Simulation summary

RuIr3 (space group Pmmm) | vdW-DF3-opt2 | calculated energy band gap 0.00 eV
FrRb$_{2}$TaO$_{4}$ (space group I-42m, tetragonal), +2% biaxial strain parallel to (001) | PET-MAD-S 1.6 (machine-learned potential) | volume per atom 24.3 A^3/atom
Li$_{5}$CuO$_{4}$ (space group C2/m, monoclinic), -1.5% biaxial (100) strain at constant perpendicular cell length | sX-LDA | calculated energy band gap 2.89 eV
Zr$_{3}$Au$_{2}$Ga (space group P4/mmm, tetragonal) | OFR2 | average DOS within approximately ±0.2 eV of the Fermi level 0.812 states/eV per atom
Hf$_{3}$TaC$_{4}$ (space group P4/mmm, tetragonal) | PET-MAD-S 1.6 (machine-learned potential) | softest optical mode frequency at q = 0 (negative if unstable) 98.11 cm⁻¹
LaSb$_{2}$O$_{4}$Cl (space group P4/mmm, tetragonal) | DFT-PBEsol | average electron effective mass 0.27 m_0
ordered In$_{0.6}$Ga$_{0.4}$P$_{0.8}$Sb$_{0.2}$ (space group Cm, monoclinic) | r²SCANh | calculated energy band gap 1.34 eV
Pb$_{3}$Sn$_{3}$S$_{2}$Se$_{4}$ (space group P-3m1, trigonal), +1.5% axial strain in the [1-100] direction | DFT-PBEsol (remark: without LO-TO splitting) | highest-frequency Γ mode without LO–TO splitting 223 cm⁻¹